First-principles data

Compound  Symmetry  Case  Functional  Substitutional energy [eV]
Ac<sub>2</sub>PH<sub>2</sub>Br  P-3m1, #164  Br-site Se, substituted fraction x = 1/4  hybrid DFT (HSE06)  1.6